formula  system  theory  remark  result
Cl atom transfer from adsorbed AlBrCl2 to the Al-terminated Al3Ta(110) surface, leaving AlBrCl*  -  r2SCAN+rVV10//rev-vdW-DF2  this method puts whole depositions too far uphill  ΔE_rxn (species adsorbed separately) 0.53 eV
RhO(hfac)* → RhO* + hfac* on the Rh(211) surface  hfac: hexafluoroacetylacetonate  rev-vdW-DF2  this method puts whole depositions too far uphill  ΔE_rxn (species adsorbed separately) -0.13 eV
elementary step *NH → *H + *N on the Si-terminated (110) surface of Mo3Si  -  r2SCAN+rVV10//rev-vdW-DF2  not checked against measurements  ΔE_rxn (species adsorbed separately) 0.81 eV
amorphous Hf2Si2O5N2  reaction Si-N + H2O → Si-OH + H-N of one molecule with one Si-N bond, at one 1.69 Å bond picked as typical, with the attacked Si bonded to 2 O and 2 N, and the leaving N to 3 Si at angles of 120° and 151° to the bond  r2SCAN on r2SCAN+rVV10 geometries  the same calculation in r2SCAN+rVV10 missed its lab check on reaction energies; a learned potential made the glass; other bonds change too; the search is unsure in glasses with a metal; the attacked bond doesn't fully break  net reaction energy E_rxn (reference: molecule in vacuum and empty glass matrix, negative values favorable) 1.08 eV
SiCl2CH3* → CH3* + SiCl2* on Ni/Si-terminated NiSi(111)  -  optB88-vdW//rev-vdW-DF2  not checked against measurements  ΔE_rxn (species adsorbed separately) -0.38 eV
Ti(C5H5)Cl3(ad) + AlI2(ad) → Ti(C5H5)Cl2(ad) + AlClI2(ad) on γ-TiAl(110) (Al-terminated)  -  r2SCAN+rVV10//rev-vdW-DF2  this method puts whole depositions too far uphill; the energy of spin polarization is rev-vdW-DF2's; the slab's lower magnetic state isn't used  ΔE_rxn (species adsorbed separately) -1.03 eV
bare Cu(111)  reaction [C4H9S]* + Ru(tmm)(CO)3 → [C4H9S]Ru(tmm)(CO)2* + CO (Ru(tmm)(CO)3 = tricarbonyl(trimethylenemethane)ruthenium) at a full inhibitor layer of diethyl sulfide (bound by Et2S → C4H9S* + ½ H2; 2.7 per nm²), 1.48 nm² cell  rev-vdW-DF2//r2SCAN+rVV10  not checked against measurements; the separated products may be too high  reaction energy between isolated reactants and isolated products 0.89 eV
CH3NH2* dissociation into CH3* and NH2* on Ru(0001)  -  r2SCAN+rVV10//rev-vdW-DF2  not checked against measurements  ΔE_rxn (species adsorbed separately) -0.56 eV
Si(100)-(2×1), with one H on each dimer atom  etch step (*Si)SiF3 → *SiF + SiF2(g) (SiF2 leaving; once the site has reacted with 2 HF), 1.18 nm² cell  RPBE//r2SCAN+rVV10  not checked against measurements  reaction energy to the adsorbed products, before desorption 1.41 eV
reaction Hdmap* → dmap* + H* on Al/Ni-terminated NiAl(110)  Hdmap: 1-dimethylamino-2-propanol, dmap: 1-dimethylamino-2-propoxide  r2SCAN+rVV10//rev-vdW-DF2  not checked against measurements  ΔE_rxn (species adsorbed separately) -0.92 eV
splitting of surface-bound C2H2 into 2 surface-bound CH fragments on silicon-terminated NbSi2(10-12)  -  r2SCAN+rVV10//rev-vdW-DF2  not checked against measurements  ΔE_rxn (species adsorbed separately) -0.37 eV
CH3CCH2_ads → CH2CCH2_ads + H_ads on silicon-terminated tetragonal WSi2(112)  -  RPBE//rev-vdW-DF2  not checked against measurements  ΔE_rxn (species adsorbed separately) 0.20 eV
elementary step BH3* + Cl* → BH2* + HCl* on Mo(321)  -  r2SCAN+rVV10//rev-vdW-DF2  not checked against measurements  ΔE_rxn (species adsorbed separately) 2.27 eV
amorphous HfO2 with 6.7 OH per 100 Å² of surface  reaction C5H7O2* + H2O → Hacac + OH* at a full inhibitor layer of acetylacetone (enol) (bound by Hacac + OH* → C5H7O2* + H2O; 3.3 per nm²), 1.19 nm² surface unit cell  ωB97M-V//r2SCAN+rVV10  r2SCAN+rVV10 missed its lab check on layers' densities and losses; one patch of a glass that a learned potential made  reaction energy between isolated reactants and isolated products 1.00 eV
Ir(CH3NC(CH3)NCH2)(CO)2(ads) → Ir(CO)2(ads) + CH3NC(CH3)NCH2(ads) on Ir(111)  -  r2SCAN+rVV10//rev-vdW-DF2  this method puts whole depositions too far uphill  ΔE_rxn (species adsorbed separately) -0.11 eV
surface reaction Mo(PF3)4(ad) → Mo(PF3)3(ad) + PF3(ad) on Si-terminated MoSi2(10-11) (hexagonal phase)  -  rev-vdW-DF2  this method puts whole depositions too far uphill  ΔE_rxn (species adsorbed separately) -1.51 eV
fluorinated β-Ga2O3(010) with 11.6 F/nm²  ligand transfer F* + BCl3 → Cl* + BFCl2, which hands Cl to a top Ga atom (originally bonded to 3 F and 2 O; already with 1 Cl in place of as many F), surface unit cell of 1.37 nm²  HSE06-D3(BJ)//r2SCAN+rVV10  not checked against measurements; the ligand ends on another atom; the surface is metastable, as it has a lower form  ΔE (separated reactants → separated products) -0.99 eV
hydrogenated amorphous silicon carbonitride (SiCN:H) with 39% H (modelled as Si36N22C28H54)  reaction Si-N + HF → Si-F + H-N of one molecule with one Si-N bond, mean over 3 typical bonds  PBE0-D3(BJ) on r2SCAN+rVV10 geometries  the same calculation in r2SCAN+rVV10 missed its lab check on reaction energies; the glass is a bond-switching model; at some sites the attacked bond doesn't fully break  net reaction energy E_rxn (reference: molecule in vacuum and empty glass matrix, negative values favorable) -0.11 eV
amorphous Si3N4 with surface densities of 4.3 NH2 and 4.3 NH per nm²  reaction N-H* + MoCl5 → N-MoCl4* + HCl at a full inhibitor layer of 2,2,6,6-tetramethyl-3,5-heptanedione (enol) (bound by Hthd + NH2* → C11H19O2* + NH3; 1.7 per nm²), less one molecule per cell,, 1.16 nm² surface unit cell  optB88-vdW//r2SCAN+rVV10  not checked against measurements; its edge-sharing tetrahedra may be unusually reactive; one patch of a glass that a learned potential made; the reference layer relaxed to a lower form; the slab has a lower form  energy change of reaction from isolated reactants to adsorbed products -1.38 eV; reaction energy between isolated reactants and isolated products -0.38 eV
reaction Cu(P(CH3)3)(acac)* → Cu(acac)* + P(CH3)3* on Al-terminated θ-CuAl2(001)  acac: acetylacetonate  optB88-vdW//rev-vdW-DF2  this method puts whole depositions too far uphill; a bond is so stretched that an adsorbate may be little more than its pieces; the surface itself rearranges  ΔE_rxn (species adsorbed separately) 0.03 eV
clean Si(001)-2×1  reaction GeCl2(g) → GeCl2* (addition to dangling bonds; the Ge atom bridges the two sites) at neighbouring atoms of two dimers in one row (bare Ge and bare Ge), 2.36 nm² cell  RPBE//r2SCAN+rVV10  not checked against measurements; a state with two lone dangling bonds may have a lower, spin-polarized form  reaction energy from separated reactants to product -0.46 eV
pristine W(110)  reaction C5H13O2Si* + H2O → C5H14O3Si + H* at a full inhibitor layer of trimethoxy(propyl)silane (bound by Si(nPr)(OMe)3 → SiC5H13O2* + CH2O* + ½ H2; 2.0 per nm²), 1.48 nm² surface unit cell  RPBE//r2SCAN+rVV10  r2SCAN+rVV10 missed its lab check on layers' densities and losses; other bonds change too; the reference surface relaxed to a lower form  energy change of reaction from isolated reactants to adsorbed products 0.12 eV; reaction energy between isolated reactants and isolated products -1.91 eV; desorption energy E_des of the gas-phase product -2.03 eV
hydroxylated α-cristobalite SiO2(101) with 4.9 single silanols per nm²  reaction O-Mo(NtBu)2(NMe2)* + H → O-Mo(NtBu)2* + HNMe2 (ligand's removal by a hydrogen atom; following O-H* + Mo(NtBu)2(NMe2)2 → O-Mo(NtBu)2(NMe2)* + HNMe2; the grafted Mo is bonded to one O of the surface), surface cell area 1.63 nm²  r2SCAN+rVV10  not checked against measurements  energy of the separated products relative to the separated reactants -0.67 eV; ΔE_rxn from the separated reactants to the adsorbed products, prior to desorption -2.12 eV; desorption energy E_des (gaseous product) 1.45 eV
bare TiN(100) slab  reaction [C4H10N]* + MoO2Cl2 → Cl* + [C4H10N]MoO2Cl* at a full inhibitor layer of butylamine (bound by BuNH2 → C4H10N* + ½ H2; 5.6 per nm²), 1.78 nm² surface unit cell  r2SCAN+rVV10  not checked against measurements  energy change of reaction from isolated reactants to adsorbed products -3.79 eV; reaction energy between isolated reactants and isolated products 0.25 eV
surface reaction CH3NCH2(a) → CH3NCH(a) + H(a) on the Si termination of HfSi(210) (unit cell axes b < c < a)  -  optB88-vdW//rev-vdW-DF2  not checked against measurements  ΔE_rxn (species adsorbed separately) 0.06 eV
reaction Co(iPr-amd)* → Co(CH3CH(CH2)NC(CH3)NCH(CH3)CH3)* + H* on Co(0001)  iPr-amd: N,N'-diisopropylacetamidinate  r2SCAN+rVV10//rev-vdW-DF2  this method puts whole depositions too far uphill; its magnetic state may differ from rev-vdW-DF2's  ΔE_rxn (species adsorbed separately) -0.21 eV
AlN(0001) with 3/4 ML NH2 and 1/4 ML NH3 on the top-layer Al atoms  reaction N-H* + Hf(NEtMe)4 → N-Hf(NEtMe)3* + HNEtMe (Hf(NEtMe)4 = tetrakis(ethylmethylamido)hafnium), 1.00 nm² surface unit cell  rev-vdW-DF2//r2SCAN+rVV10  not checked against measurements; the polar slab has an unscreened field  energy change of reaction from isolated reactants to adsorbed products 0.05 eV; reaction energy between isolated reactants and isolated products 0.38 eV; reaction energy from the separated reactants to the separated products, with the surface annealed -1.06 eV; desorption energy E_des of the gas-phase product 0.33 eV
amorphous Ta2O5 with 4.7 OH per 100 Å² of surface  reaction O-H* + Hf(MeCp)2Me2 → O-Hf(MeCp)Me2* + MeCpH (Hf(MeCp)2Me2 = dimethylbis(methylcyclopentadienyl)hafnium), 1.27 nm² surface unit cell  rev-vdW-DF2//r2SCAN+rVV10  not checked against measurements; one patch of a glass that a learned potential made; the slab has a lower form  energy change of reaction from isolated reactants to adsorbed products -1.27 eV; reaction energy between isolated reactants and isolated products -0.70 eV; desorption energy E_des of the gas-phase product 0.57 eV
the reaction C2H4* → CH2CH* + H* on Ni(111)  -  RPBE//rev-vdW-DF2  not checked against measurements  ΔE_rxn (species adsorbed separately) 0.13 eV
bare Pt(111)  reaction Hf(OtBu)4 → C16H35HfO4* + H* (by C-H scission; Hf(OtBu)4 = tetrakis(tert-butoxo)hafnium), 1.67 nm² cell  optB88-vdW//r2SCAN+rVV10  not checked against measurements; its electronic state is in doubt  energy change of reaction from isolated reactants to adsorbed products -2.23 eV
F atom transfer from adsorbed MoF4 to the Si-terminated Mo5Si3(110) surface, leaving MoF3*  -  rev-vdW-DF2  this method puts whole depositions too far uphill  ΔE_rxn (species adsorbed separately) -0.81 eV
reaction Zr(CH3NCH2)(N(CH3)2)3* → Zr(N(CH3)2)3* + CH3NCH2* on Si-terminated ZrSi2(021) (axes c < a < b)  -  r2SCAN+rVV10//rev-vdW-DF2  this method puts whole depositions too far uphill  ΔE_rxn (species adsorbed separately) 0.13 eV